Calculated properties

TaNb4 (space group I4/m), (001) surface, 9.8 Å film
functional: HSE12s
mean density of states in a window of roughly ±0.2 eV centred on EF: 0.723 states/eV per atom